EAM (force field) predicts that Pd$_{4}$Au$_{3}$Al (space group I4/mmm) (remark: doubtful: it relaxed to a cell whose proportions differ from the given one's by over 8%) has a lowest optical phonon frequency at Γ (imaginary shown as negative) of 70.06 cm^-1.